Calculated properties

When CeOSe in P4/nmm is calculated with DFT-r2SCAN, the mean Bader basin volume (Ce) is 16.6 Å³, the mean Bader basin volume (O) is 11.3 Å³ and the mean Bader basin volume (Se) is 26.5 Å³.

When monoclinic RbHgZnCl5 in No. 15 is calculated with r2SCAN+rVV10, the mean Bader basin volume (Rb) is 27.4 Å³, the mean Bader basin volume (Hg) is 20.5 Å³, the mean Bader basin volume (Zn) is 12.6 Å³ and the mean Bader basin volume (Cl) is 32.0 Å³.

We ran DFT-r2SCAN on monoclinic IrCu2Zn2 in No. 15 and found that its mean Bader basin volume (Ir) is 18.8 Å³, its mean Bader basin volume (Cu) is 11.6 Å³ and its mean Bader basin volume (Zn) is 11.2 Å³.

When cubic Fr2NaIrF6 in No. 225 is calculated with DFT-r2SCAN, the mean Bader basin volume (Fr) is 33.8 Å³, the mean Bader basin volume (Na) is 8.9 Å³, the mean Bader basin volume (Ir) is 13.6 Å³ and the mean Bader basin volume (F) is 14.2 Å³.

When triclinic LiMo6Cl13 in No. 2 is calculated with r2SCAN+U, the mean Bader basin volume (Li) is 3.9 Å³, the mean Bader basin volume (Mo) is 13.2 Å³ and the mean Bader basin volume (Cl) is 30.3 Å³.

We ran DFT-r2SCAN on tetragonal La2Pd4GeSb3 in No. 115 and found that its mean Bader basin volume (La) is 23.1 Å³, its mean Bader basin volume (Pd) is 20.8 Å³, its mean Bader basin volume (Ge) is 19.3 Å³ and its mean Bader basin volume (Sb) is 23.9 Å³.

We ran DFT-r2SCAN on La3Cu3Ga2 in Cmcm and found that its mean Bader basin volume (La) is 24.6 Å³, its mean Bader basin volume (Cu) is 20.8 Å³ and its mean Bader basin volume (Ga) is 21.5 Å³.

When cubic Ti2MoCo in No. 225 is calculated with DFT-r2SCAN, the mean Bader basin volume (Ti) is 10.0 Å³, the mean Bader basin volume (Mo) is 19.9 Å³ and the mean Bader basin volume (Co) is 16.8 Å³.

When monoclinic FeNiSb6 in No. 12 is calculated with DFT-r2SCAN, the mean Bader basin volume (Fe) is 13.3 Å³, the mean Bader basin volume (Ni) is 14.3 Å³ and the mean Bader basin volume (Sb) is 26.6 Å³.

We ran r2SCAN+rVV10 on C12H20O2 in P21 and found that its mean Bader basin volume (C) is 8.9 Å³, its mean Bader basin volume (H) is 6.1 Å³ and its mean Bader basin volume (O) is 15.4 Å³.

When monoclinic Ca2ZnGe in No. 11 is calculated with DFT-r2SCAN, the mean Bader basin volume (Ca) is 15.7 Å³, the mean Bader basin volume (Zn) is 30.2 Å³ and the mean Bader basin volume (Ge) is 38.3 Å³.

We ran r2SCAN+rVV10 on monoclinic LiSn2SbTe4 in No. 10 and found that its mean Bader basin volume (Li) is 4.2 Å³, its mean Bader basin volume (Sn) is 25.0 Å³, its mean Bader basin volume (Sb) is 26.1 Å³ and its mean Bader basin volume (Te) is 39.2 Å³.

When BaRh2B2 in I4/mmm is calculated with DFT-r2SCAN, the mean Bader basin volume (Ba) is 26.5 Å³, the mean Bader basin volume (Rh) is 17.8 Å³ and the mean Bader basin volume (B) is 12.7 Å³.

When tetragonal EuCuOSe in No. 129 is calculated with DFT-r2SCAN, the mean Bader basin volume (Eu) is 17.0 Å³, the mean Bader basin volume (Cu) is 13.4 Å³, the mean Bader basin volume (O) is 13.1 Å³ and the mean Bader basin volume (Se) is 26.8 Å³.

When hexagonal YRu6P4 in No. 187 is calculated with DFT-r2SCAN, the mean Bader basin volume (Y) is 13.4 Å³, the mean Bader basin volume (Ru) is 14.4 Å³ and the mean Bader basin volume (P) is 13.3 Å³.

We ran DFT-r2SCAN on orthorhombic BiSc2NbO8 in No. 65 and found that its mean Bader basin volume (Bi) is 12.7 Å³, its mean Bader basin volume (Sc) is 8.4 Å³, its mean Bader basin volume (Nb) is 9.0 Å³ and its mean Bader basin volume (O) is 13.7 Å³.